## Ag7Al3 (C2/m)
r2SCAN results
mean Bader charge (Ag): -0.43 e
mean Bader charge (Al): 1.01 e

## Hf15SiO32 (P1)
r2SCAN results
mean Bader charge (Hf): 2.74 e
mean Bader charge (Si): 3.30 e
mean Bader charge (O): -1.39 e

## Fr2V3O8 (P4bm)
r2SCAN+U results
mean Bader charge (Fr): 0.92 e
mean Bader charge (V): 2.23 e
mean Bader charge (O): -1.06 e

## Tl5Se2Br (I4/mcm)
r2SCAN+rVV10 results
mean Bader charge (Tl): 0.49 e
mean Bader charge (Se): -0.89 e
mean Bader charge (Br): -0.67 e

## CuPS4 (C2/c)
r2SCAN+rVV10 results
mean Bader charge (Cu): 0.72 e
mean Bader charge (P): 1.68 e
mean Bader charge (S): -0.60 e

## Cs2Sn2Sb2Te (C2/m)
r2SCAN+rVV10 results
mean Bader charge (Cs): 0.76 e
mean Bader charge (Sn): 0.34 e
mean Bader charge (Sb): -0.68 e
mean Bader charge (Te): -0.83 e

## La3MgPd2 (P4/mmm)
r2SCAN results
mean Bader charge (La): 1.17 e
mean Bader charge (Mg): -0.46 e
mean Bader charge (Pd): -1.52 e

## ZrNiRu2B (P4/mmm)
r2SCAN results
mean Bader charge (Zr): 1.75 e
mean Bader charge (Ni): -0.24 e
mean Bader charge (Ru): -0.59 e
mean Bader charge (B): -0.32 e